Task: estimate the N12-SX result for TaCu3 (space group P4/mmm).
Answer: density of states within about 0.2 eV of the Fermi energy 0.422 states/eV per atom and average Fermi velocity 7.113 10⁵ m/s

Q: What does HISS give for Ta2Ni2Sn (space group Cmmm)?
A: The density of states within about 0.2 eV of the Fermi energy is 0.465 states/eV per atom, the VRH shear modulus G is 78.07 GPa, the Young's modulus E in the Hill approximation is 206.9 GPa, the ν (Hill average) is 0.325, the longitudinal acoustic velocity (polycrystalline average) is 4.803 km s⁻¹ and the polycrystalline shear wave velocity is 2.446 km s⁻¹.

Q: What does DFT-r2SCAN give for MnHgSeTe (space group P3m1) (remark: not the ground state)?
A: The density of states within about 0.2 eV of the Fermi energy is 0.028 states/eV per atom, the spin polarisation near the Fermi level is 60.47 % and the maximum spin magnetic moment on a single atom is 4.546 Bohr magnetons.

Task: estimate the HSE03 result for Cu₂IrMg (space group P4/mmm).
Answer: density of states within about 0.2 eV of the Fermi energy 0.446 states/eV per atom and average Fermi velocity 5.581 10⁵ m/s

Task: estimate the optB88-vdW result for AgSc4Zr (space group P4/mmm) (on the lattice of MgSc4Zr).
Answer: density of states within about 0.2 eV of the Fermi energy 1.630 states/eV per atom

Q: What does r2SCAN+rVV10 give for Mg₂CdPd₃Zn₂ (space group Immm)?
A: The density of states within about 0.2 eV of the Fermi energy is 0.266 states/eV per atom.

Q: What does DFT-PBEsol give for TiRhAl₂ (space group P4mm) (keeping the TiAgAl₂ lattice)?
A: The density of states within about 0.2 eV of the Fermi energy is 0.748 states/eV per atom and the average Fermi velocity is 2.619 10⁵ m/s.

Task: estimate the DFT-HSE06 result for BaGeO (space group R3̄m) (keeping the BaGeF lattice).
Answer: density of states within about 0.2 eV of the Fermi energy 0.175 states/eV per atom

Q: What does rSCAN give for Pt₃Pd (space group Cmmm)?
A: The density of states within about 0.2 eV of the Fermi energy is 1.796 states/eV per atom and the average Fermi velocity is 3.264 10⁵ m/s.

Q: What does DFT-HSE06 give for alpha-Sn (space group Fd-3m) (-2.4% biaxial strain in the (001) plane)?
A: The density of states within about 0.2 eV of the Fermi energy is 0.007 states/eV per atom, the ΔE vs. the undeformed cell is 9.820 meV/atom and the average in-plane stress (tensile positive) is -1.890 GPa.

Q: What does DFT-HSE06 give for Sr₂N₂Cl (space group C2/c) ((001) biaxial strain, ε = -3%)?
A: The density of states within about 0.2 eV of the Fermi energy is 0.114 states/eV per atom, the ΔE vs. the undeformed cell is 11.30 meV/atom and the average in-plane stress (tensile positive) is -3.357 GPa.

Task: estimate the DFT-HSE06 result for TiW₂C₂ (space group Immm) (keeping the TiV₂C₂ lattice).
Answer: density of states within about 0.2 eV of the Fermi energy 0.392 states/eV per atom

Task: estimate the DFT-r2SCAN result for Ta₂CoRu₅ (space group I4/mmm).
Answer: density of states within about 0.2 eV of the Fermi energy 1.047 states/eV per atom

Task: estimate the r2SCAN+rVV10 result for YCuAl₅ (space group P4/mmm).
Answer: density of states within about 0.2 eV of the Fermi energy 0.299 states/eV per atom

Task: estimate the DFT-PBEsol result for CaMgAgAuGa (space group C2221).
Answer: density of states within about 0.2 eV of the Fermi energy 0.460 states/eV per atom

Task: estimate the DFT-r2SCAN result for Nb4Mo3Pt (space group Pmmm) (+4.5% biaxial strain in the (001) plane).
Answer: density of states within about 0.2 eV of the Fermi energy 0.667 states/eV per atom, ΔE vs. the undeformed cell 59.64 meV/atom and average in-plane stress (tensile positive) 11.85 GPa